DFT results

formula	case	theory	remark	result
silylation channel of the gas-phase VCl4 + Si2Cl6 reaction leading to V(SiCl3)Cl3 + SiCl4	-	r2SCAN-D4//ωB97X-D3(BJ)	not checked against measurements	298 K activation enthalpy for the doublet channel measured from the separated-reactant asymptote 216.0 kJ mol⁻¹
gas-phase silylation Cu(hfac)(cod) + SiH4 → Cu(SiH3)(cod) + Hhfac	Hhfac: hexafluoroacetylacetone (enol), cod: 1,5-cyclooctadiene, hfac: hexafluoroacetylacetonate	PW6B95-D3(BJ)//ωB97X-D3(BJ)	not checked against measurements; the saddle lies below the separated products	enthalpic barrier at 298 K from infinitely separated reactants along the singlet reaction path 120.0 kJ mol⁻¹
protolysis reaction ReF6(g) + HN(CH3)2(g) → Re(N(CH3)2)F5(g) + HF(g)	-	PBE0-D3(BJ)//ωB97X-D3(BJ)	the same calculation in ωB97M-V missed its lab check on activation energies; strong spin-orbit coupling is left out	298 K activation enthalpy for the doublet channel measured from the separated-reactant asymptote 26.9 kJ mol⁻¹
the gas-phase ligand exchange Rh(C2H4)2(acac) + Si2H6 → RhH(C2H4)2 + CH3C(O)CHC(CH3)OSiH2SiH3	acac: acetylacetonate	PBE0-D3(BJ)//ωB97X-D3(BJ)	not checked against measurements; the saddle lies below the separated products	enthalpic barrier at 298 K from infinitely separated reactants along the singlet reaction path 78.0 kJ mol⁻¹
gas-phase abstraction reaction between Ir(Me-amd)(CO)2 and oxygen atoms producing Ir(CH3NC(CH2)NCH3)(CO)2 plus OH	Me-amd: N,N'-dimethylacetamidinate	r2SCAN-D4//ωB97X-D3(BJ)	the same calculation in ωB97M-V missed its lab check on activation energies; the saddle lies below the separated products	TS enthalpy relative to isolated reactants (triplet surface, T = 298 K) -74.0 kJ mol⁻¹
gas-phase silylation Ni(EtCp)2 + SiH4 → Ni(EtCp)(SiH3) + EtCpH	EtCpH: 1-ethylcyclopentadiene	PW6B95-D3(BJ)//ωB97X-D3(BJ)	not checked against measurements	TS enthalpy relative to isolated reactants (triplet surface, T = 298 K) 156.2 kJ mol⁻¹
gas-phase ligand exchange between MoBr4 and SiCl4 to form MoBr3Cl and SiBrCl3	-	PBE0-D3(BJ)//ωB97X-D3(BJ)	not checked against measurements; a lower saddle may exist	TS enthalpy relative to isolated reactants (triplet surface, T = 298 K) 98.9 kJ mol⁻¹
gas-phase abstraction Mo((CH3)3CN)2(N(CH3)2)2 + H → Mo((CH3)3CN)2(CH3NCH2)(N(CH3)2) + H2	-	PW6B95-D3(BJ)//ωB97X-D3(BJ)	the same calculation in ωB97M-V missed its lab check on activation energies	298 K activation enthalpy for the doublet channel measured from the separated-reactant asymptote -1.2 kJ mol⁻¹
protolysis reaction SnCl4(g) + HN(CH3)2(g) → Sn(N(CH3)2)Cl3(g) + HCl(g)	-	PBE0-D3(BJ)//ωB97X-D3(BJ)	the same calculation in ωB97M-V missed its lab check on activation energies; the saddle lies below the separated products	enthalpic barrier at 298 K from infinitely separated reactants along the singlet reaction path 26.4 kJ mol⁻¹
reaction of SiHCl2I with HI to form SiHClI2 and HCl in the gas phase	-	PBE0-D3(BJ)//ωB97X-D3(BJ)	the same calculation in ωB97M-V missed its lab check on activation energies	enthalpic barrier at 298 K from infinitely separated reactants along the singlet reaction path 141.4 kJ mol⁻¹
reaction of BCl3 with CH3C(O)OH to form BCl2OC(CH3)(O) and HCl in the gas phase	-	PBE0-D3(BJ)//ωB97X-D3(BJ)	the same calculation in ωB97M-V missed its lab check on activation energies; the saddle lies below the separated products	enthalpic barrier at 298 K from infinitely separated reactants along the singlet reaction path -25.2 kJ mol⁻¹
protolysis of cyclopentadienyl(nitrosyl)nickel by N2H4 in the gas phase, giving Ni(NH2NH)(NO) and cyclopentadiene	-	PBE0-D3(BJ)//ωB97X-D3(BJ)	the same calculation in ωB97M-V missed its lab check on activation energies; the saddle lies below the separated products; spin-contaminated	enthalpic barrier at 298 K from infinitely separated reactants along the singlet reaction path 120.5 kJ mol⁻¹